Within HSE, the silicon self-interstitial in 3C-silicon carbide in No. 216 (ground-state structure at each charge state q) (remark: not checked against measurements) is found to have a ΔE^f (q = +3, E_F = E_v, hydrostatic, ΔV/V_0 = -1.5%) of 194 meV, a ΔE^f (q = +3, E_F = E_v, hydrostatic, ΔV/V_0 = +1.5%) of -187 meV, an E_f(ε) − E_f(0) for charge state q = +3 with E_F at the VBM, biaxial strain ε = -2% in the (001) plane, most favorable orientation of 537 meV, an E_f(ε) − E_f(0) for charge state q = +3 with E_F at the VBM, biaxial strain ε = +2% in the (001) plane, most favorable orientation of 4 meV, a change in defect formation energy at -1% strain under uniaxial stress along [110] for charge state +3, most favorable orientation, Fermi level at the VBM of 283 meV and a change in defect formation energy at +1% strain under uniaxial stress along [110] for charge state +3, most favorable orientation, Fermi level at the VBM of 15 meV.
Within HSE, an oxygen interstitial defect next to a carbon interstitial defect in silicon-I (ground-state structure at each charge state q) is found to have a ΔE^f (q = +1, E_F = E_v, hydrostatic, ΔV/V_0 = -1.5%) of 156 meV, a ΔE^f (q = +1, E_F = E_v, hydrostatic, ΔV/V_0 = +1.5%) of -149 meV, an E_f(ε) − E_f(0) for charge state q = +1 with E_F at the VBM, biaxial strain ε = -2% in the (001) plane, most favorable orientation of 4 meV, an E_f(ε) − E_f(0) for charge state q = +1 with E_F at the VBM, biaxial strain ε = +2% in the (001) plane, most favorable orientation of -257 meV, a change in defect formation energy at -1% strain under uniaxial stress along [110] for charge state +1, most favorable orientation, Fermi level at the VBM of 24 meV and a change in defect formation energy at +1% strain under uniaxial stress along [110] for charge state +1, most favorable orientation, Fermi level at the VBM of -119 meV.
A missing oxygen atom next to an aluminum-on-hafnium substitution in polar orthorhombic hafnium oxide in No. 29 (ground-state structure at each charge state q) was studied in HSE (remark: not checked against measurements), where its ΔE^f (q = +1, E_F = E_v, hydrostatic, ΔV/V_0 = -1.5%) equals -21 meV, its ΔE^f (q = +1, E_F = E_v, hydrostatic, ΔV/V_0 = +1.5%) equals -14 meV, its change in defect formation energy at -2% biaxial strain in the (001) plane for charge state +1, with the Fermi level at the VBM equals -157 meV, its change in defect formation energy at +2% biaxial strain in the (001) plane for charge state +1, with the Fermi level at the VBM equals -77 meV, its ΔE_f (q = +1, E_F = E_VBM) at -1% strain under uniaxial stress along [100] equals 6 meV and its ΔE_f (q = +1, E_F = E_VBM) at +1% strain under uniaxial stress along [100] equals -34 meV.